Calculated properties

Crystal  Space group  Functional  Calculated smallest direct gap [eV]  observed
Hg2Sb3Br  C2/c  HSE06  1.46  -
CdBr2  P-3m1  HSE06  4.21  CdBr2 (R-3m): band gap 4.5 eV